DFT results

double perovskite Ca₂ScOsO₆ was studied in DFT-r2SCAN, where its mean Bader charge (Ca) equals 1.60 e, its mean Bader charge (Sc) equals 2.08 e, its mean Bader charge (Os) equals 2.34 e and its mean Bader charge (O) equals -1.27 e.

Y₆Ge₃S₁₄ (P3) was studied in DFT-r2SCAN, where its mean Bader charge (Y) equals 2.06 e, its mean Bader charge (Ge) equals 1.23 e and its mean Bader charge (S) equals -1.14 e.